First-principles data

[PBE0-D3(BJ)//ωB97X-D3(BJ)] gaseous TaMe2, name: dimethyltantalum (remark: not checked against measurements; a ground state's spin is unsure): AEA = 0.44 eV, anion vertical electron detachment energy (VEDE) = 0.57 eV
[LAK + defect scattering theory] Ir (Fm-3m, No. 225), substitutional Ga dopant (Ga(Ir)): dilute-limit defect resistivity per at.% = 4.03 μΩ cm per at.%
[ωB97M-V//ωB97X-D3(BJ)] ZrCl(OH)⁺ formation via neutral loss of OH from ZrCl(OH)2⁺ in the gas phase (remark: not checked against measurements): reaction energy for dissociation at 0 K = 5.48 eV
[DFT (PBEsol)] Ruddlesden-Popper-type Ca2HfO4, Pbca, epitaxial (001) film, biaxial strain 0% (remark: not checked against measurements): calculated band-gap energy = 4.3 eV
[RPBE//rev-vdW-DF2] splitting of adsorbed BN into boron and nitrogen adatoms on the nickel-terminated (100) face of delta-phase Ni2Si (axes chosen so that b < a < c) (remark: the saddle has no imaginary mode on a rigid slab; the surface itself rearranges): activation energy from the adsorbed reactant = 1.75 eV
[DD-RSH-CAM] α-BeO, P interstitial (P(i)) (remark: the guest may have taken a host atom's site; this charge state isn't settled): distance between P and its nearest neighbor O in the +3 charge state = 1.59 Å, distance between P and its nearest neighbor Be in the -3 charge state = 1.90 Å
[PBEsol on HSE06 geometries] SiO2 on 4H-SiC(11-20), interstitial C (charge 0; 4.7 Å into the amorphous SiO2 from the interface; nearest its centre are C at 0.0 Å, O at 1.2 Å and Si at 1.9 Å) in a stack (remark: atoms' shifts narrowly missed their lab check; one small model of the interface): defect-induced initial-state ΔEB(O 1s) for one atom at a distance of 1.2 Å from the defect center = 0.10 eV, initial-state ΔBE(Si 2p) due to the defect (single atom, lower ΔBE of 2 site types 1.9 Å from defect center) = -0.52 eV, defect-induced chemical shift of the silicon 2p binding energy (initial state, one atom, higher-valued of 2 environments at 1.9 Å from the defect centre) = -0.40 eV, initial-state ΔBE(O 1s) due to the defect (single atom, lower ΔBE of 2 site types 2.7 Å from defect center) = -0.01 eV, defect-induced chemical shift of the oxygen 1s binding energy (initial state, one atom, higher-valued of 2 environments at 2.7 Å from the defect centre) = 0.05 eV, initial-state ΔBE(O 1s) due to the defect (single atom, lower ΔBE of 2 site types 2.9 Å from defect center) = -0.04 eV
[a collision-limit estimate on ωB97M-V//PBE0-D3(BJ) with Lindemann falloff] the gas-phase reaction Al(CH3CH(CH2)CH3)2(EtCp) → Al(CH3CH(CH2)CH3)2 + EtCp (remark: not checked against measurements): lg(k_upper / s⁻¹) at 300 °C, 100 Pa of N2 = -10.9
[r2SCAN meta-GGA] non-crystalline InGaZnO4, Ga atom (bonded to 4 O; 3.68 Å from the defect) at an O vacancy (charge +2; the missing O was bonded to 2 In and 1 Ga; nearest metals In at 2.3 Å, Ga at 2.9 Å, In at 3.0 Å, Ga at 3.7 Å and Ga at 3.8 Å) (remark: such values missed their lab check; a learned potential made the glass): ⁷¹Ga quadrupolar coupling constant C_Q = -9.7 MHz, quadrupolar asymmetry = 0.85
[HSE06-D3(BJ)//r2SCAN+rVV10] SrF2 (bulk) (Fm-3m), etch reaction SrF2(s) + H2(g) → SrHF(g) + HF(g) (remark: only r2SCAN+rVV10 has a lab check's verdict): net reaction energy per atom removed = 6.68 eV
[ωB97M-V//ωB97X-D3(BJ)] the gas-phase ion-pair formation e⁻ + Si2H5 → SiH3SiH⁺ + H⁻ + e⁻ (remark: not checked against measurements): 0 K thermochemical limit for the reaction = 10.39 eV
[HSE06 hybrid DFT] rutile GeO2, substitutional Ni impurity at the Ge site (Ni(Ge)), lowest-energy configuration for each charge state (remark: not checked against measurements): (−2/−1) CTL above the VBM = 2.25 eV, rate of change with pressure of ET − EV for the (-1/-2) level = 26 meV/GPa, rate of change with pressure of EC − ET for the (-1/-2) level = 27 meV/GPa
[PBEsol ΔSCF on r2SCAN+rVV10 geometries] bare β-Si3N4(0001), surface Si atom (bonded to 3 N, and to Cl of the adsorbate; 0.3 Å below the adsorbate-free surface's top heavy atom) beside reacted SiCl4 (split into Cl3Si (on N and Si) and Cl (on Si)), coverage 0.67 per nm² (remark: its lab check passed, but had no case like this; the surface is metastable, as it has a lower form; other products may be lower): binding energy Eb of the silicon 2p3/2 level with respect to the vacuum level of the surface without adsorbates (calibrated to one measured line) = 107.20 eV, EB(Si 2p3/2) − EB(substrate Si 2p3/2) = 0.48 eV
[ωB97X-D3(BJ)] gaseous H2SO4⁺, doublet, cation of: sulfuric acid: S-O bond length (min.) = 1.456 Å, length of the longest S–O bond = 1.513 Å, distance between bonded oxygen and hydrogen atoms = 0.980 Å
[r2SCAN+rVV10] polar orthorhombic (Pca21) HfO2 with Ba on 3.12% of the cation sites and compensating vacancies on 1.56% of the O sites, film orientation (001), biaxial strain +2%, alloy model: one Hf31BaO63 SQS, domain state: single, tensor axes: 1 = long axis, 3 = P direction from the fluorite reference (remark: not checked against measurements): piezoelectric constant e33 = -2.09 C m⁻², piezoelectric constant e31 = -3.14 C m⁻², piezoelectric constant e32 = -2.05 C m⁻², piezoelectric constant e15 = -0.63 C m⁻², piezoelectric constant e24 = 0.32 C m⁻²
[r2SCAN+rVV10//rev-vdW-DF2] I elimination from adsorbed cyclo[CH(SiI3)CHCHCHCH] to adsorbed cyclo[CH(SiI2)CHCHCHCH] plus adsorbed I on the Si-terminated NbSi2(10-12) surface (remark: not checked against measurements; a bond is so stretched that an adsorbate may be little more than its pieces): ΔE of reaction with adsorbates at infinite separation = -1.72 eV
[RPBE//rev-vdW-DF2] reaction Ru(Me-amd)(CO)2* → Ru(CO)2* + Me-amd* on Al-terminated RuAl(100), Me-amd: N,N'-dimethylacetamidinate (remark: this method puts whole depositions too far uphill): ΔE of reaction with adsorbates at infinite separation = -1.46 eV
[CCSD(T)//ωB97X-D3(BJ)] dissociative attachment process e + GeOCl2 → Cl + GeOCl⁻ in the gas phase (remark: not checked against measurements): 0 K thermochemical limit for the reaction = -0.19 eV
[r2SCAN+rVV10] OH-terminated α-Al2O3(0001) with 15.3 bridging OH nm⁻², band of the symmetric C-H stretch of CH3 bonded to C (2 modes per cell) at the reacting site after the step O-H* + Hf(MeCp)2Me(OMe) → O-Hf(MeCp)2(OMe)* + CH4, 1.4 nm² supercell (remark: not checked against measurements; the product may have lower forms): absolute IR intensity A per cell (E-field perpendicular to the surface) = 0.9 km/mol
[scalar-relativistic LDA] Cl + Cd system (two neutral atoms in free space), lowest-energy state found, zero impact parameter, as a function of c.m. collision energy (remark: not checked against measurements): minimum interatomic separation R_min in a collision at 1 eV = 1.795 Å, minimum interatomic separation R_min in a collision at 3 eV = 1.709 Å, minimum interatomic separation R_min in a collision at 10 eV = 1.538 Å, minimum interatomic separation R_min in a collision at 30 eV = 1.315 Å, minimum interatomic separation R_min in a collision at 100 eV = 1.035 Å, minimum interatomic separation R_min in a collision at 300 eV = 0.803 Å
[DD-PBE0 on HSE06 geometries] monoclinic ZrO2 (P21/c), Cl on O's site next to a vacancy of O, charge -2, spin 1/2, on the O site with 4 Zr at a mean 2.21 Å and the O site with 3 Zr at a mean 2.09 Å, about C1 symmetry, nucleus: Zr with 6 O at 2.06 to 2.26 Å, 3.47 Å from the atom with the most spin: ∫(ρ↑ − ρ↓) dV over the atom's Voronoi cell = 0.106 electrons
[r2SCAN molecular dynamics] pristine tungsten (100) surface, one impact of a neutral 25 eV He atom, incident along the normal, on a line that passes 0.46 Å from W at the top and 1.80 Å from W 1.5 Å below the top, slab at 0 K (remark: one trajectory, not a mean): peak depth of the impinging He relative to the slab's highest atom (negative on the vacuum side) = -0.85 Å, minimum over time of the distance from the projectile to the nearest W atom = 1.02 Å, peak recoil kinetic energy of any single W atom in the slab = 1.39 eV
[DFT (PBEsol)] AlSb, substitutional Si impurity at the Sb site (Si(Sb)), net charge -1 e: distance between Si and its 4 nearest Al neighbours = 2.46 Å, Si–Al stretching force constant for the 4 nearest Al neighbors = 6.0 eV/Å²
[r2SCAN+rVV10] antipolar orthorhombic (Pbca) Hf0.5Zr0.5O2, clamped to the polar phase's (111) plane at +3% biaxial strain, in its own lowest orientation, one quasi-random Hf16Zr16O64 cell: mean Hf charge state from Bader partitioning, positive for electron loss = 2.74 e, mean Zr charge state from Bader partitioning, positive for electron loss = 2.69 e, mean O charge state from Bader partitioning, positive for electron loss = -1.36 e